DFT results

Co<sub>2</sub>AlSi<sub>2</sub> [P-3m1], ruthenium replacing cobalt (RuCo), 1 in 12 | r2SCAN | electronic DOS in a window of about ±0.4 eV centered on the Fermi energy: 0.348 states/eV per atom
Be<sub>17</sub>Zr<sub>2</sub> [R-3m], sodium replacing zirconium (NaZr), 1 in 4 | PBEsol | electronic DOS in a window of about ±0.4 eV centered on the Fermi energy: 0.178 states/eV per atom
Ru<sub>6</sub>IrAg [P4/mmm], copper replacing silver (CuAg), 1 in 4 | HSE12 | electronic DOS in a window of about ±0.4 eV centered on the Fermi energy: 0.772 states/eV per atom
Ni2In3 [P-3m1], Re substituting for Ni, 1 in 12 | MS1 | electronic DOS in a window of about ±0.4 eV centered on the Fermi energy: 0.417 states/eV per atom
PdIn [Pm-3m], gallium replacing palladium (GaPd), 1 in 16 | MS0 | electronic DOS in a window of about ±0.4 eV centered on the Fermi energy: 0.327 states/eV per atom
Zr<sub>3</sub>Sb<sub>4</sub> [I4/mmm], silicon replacing antimony (SiSb) (next to 4 Sb and 6 Zr), 25% Si | PBEsol | electronic DOS in a window of about ±0.4 eV centered on the Fermi energy: 0.504 states/eV per atom
UCuAs<sub>2</sub> [P4/nmm] | r2SCAN | electronic DOS in a window of about ±0.4 eV centered on the Fermi energy: 0.693 states/eV per atom | spin polarization near the Fermi level: 74.17 % | largest atomic spin magnetic moment: 2.287 μB
La2Cu2O5 [Pbam], W substituting for La, 1 in 8 | r²SCAN+SOC | electronic DOS in a window of about ±0.4 eV centered on the Fermi energy: 0.195 states/eV per atom
Fe<sub>6</sub>B<sub>2</sub>Ge [Immm], carbon replacing boron (CB) (next to 1 B and 8 Fe), 1 in 8 | r2SCAN | electronic DOS in a window of about ±0.4 eV centered on the Fermi energy: 0.611 states/eV per atom | spin polarization near the Fermi level: -36.49 % | cell spin magnetic moment: 52.04 μB | largest atomic spin magnetic moment: 2.486 μB
YWO<sub>4</sub> [C2/c], titanium replacing yttrium (TiY), 1 in 4 | r²SCAN-L | electronic DOS in a window of about ±0.4 eV centered on the Fermi energy: 0.225 states/eV per atom | spin polarization near the Fermi level: 46.91 % | cell spin magnetic moment: 3 μB | largest atomic spin magnetic moment: 0.984 μB
Zr<sub>2</sub>Mo<sub>2</sub>SiGe [P2<sub>1</sub>/m] | HSE06 | electronic DOS in a window of about ±0.4 eV centered on the Fermi energy: 0.349 states/eV per atom
Ni<sub>4</sub>AlGe [Pmc2<sub>1</sub>] | PBEsol | electronic DOS in a window of about ±0.4 eV centered on the Fermi energy: 0.529 states/eV per atom